At the SevenNet-l3i5 (machine-learned potential) level, a (110) slab of orthorhombic MgCdSSe (space group Pmn2_1) (10.8 Å film) shows a surface energy σ of 0.35 J m-2. At the HSE06 level, a (100) slab of tetragonal Zr2Ni2Sn (space group P4_2/mnm) (7.0 Å film) (remark: doubtful: it includes the strain energy of another functional's geometry) shows a surface energy σ of 2.00 J m-2. At the SG4 level, V5Ru6Zn (space group Cmmm) (remark: doubtful: it includes the strain energy of another functional's geometry) shows an E_form of -0.27 eV/atom. According to LDA, L12 VRh3 has an electronic density of states near the Fermi level (within about 0.4 eV) of 0.765 states/eV per atom. At the r2SCAN level, cubic Mn4Rh4Co3IrSi4 (space group P-43m) shows an E_form of -0.63 eV/atom. At the PBEsol level, the (100) surface of CaPd2Sn (space group Pna21) (7.5 Å film) shows a surface energy σ of 1.05 J m-2. At the r2SCAN level, a (11-20) slab of rhombohedral CsLuTe2 (space group R-3m) (6.6 Å film) shows a conduction band minimum below the vacuum level of 2.58 eV. According to PET-OMat-S (machine-learned potential), AuCu2Ag4In2 (space group Cm) has a bulk modulus B_0 of 90 GPa.